Computed values

rev-vdW-DF2 run on reaction Ru(acac)2* + O* → Ru(acac)* + CH3C(O)2CHC(CH3)O* on Ru(10-15), acac: acetylacetonate (remark: a much lower path may exist) finished: d(Ru–O) at the transition state for the bond being cleaved = 2.99 angstrom, forming C-O bond distance at the TS = 1.80 angstrom, imaginary frequency of the transition state (magnitude, rigid slab) = 319 cm⁻¹, Bader charge on the adsorbate in the transition state (net) = -1.90 e, zero-point energy correction to the forward activation energy = -0.13 eV